We ran DFT (r2SCAN) on wurtz-stannite ZnCu$_2$SiS$_4$ (biaxially strained by +0.75% in the (001) plane) and found that its longest Cu bond length in the first coordination shell is 2.317 Å and its (001) out-of-plane strain is -0.419 %.
When chalcostibite CuSbS$_2$ (-1.5% [100] uniaxial strain) is calculated with DFT (r2SCAN), the longest Cu bond length in the first coordination shell is 2.303 Å and the mean transverse normal strain is 0.293 %.
When orthorhombic Zn$_6$Au$_2$CuNb$_3$ (Cmmm) (-3.6% [010] uniaxial strain) is calculated with DFT (r2SCAN), the longest Cu bond length in the first coordination shell is 2.755 Å and the mean transverse normal strain is 1.565 %.
We ran DFT (r2SCAN) on Cu2HgSnSe2Te2 (Fmm2) (+0.5% uniaxial strain along [010]) and found that its longest Cu bond length in the first coordination shell is 2.563 Å and its mean transverse normal strain is -0.166 %.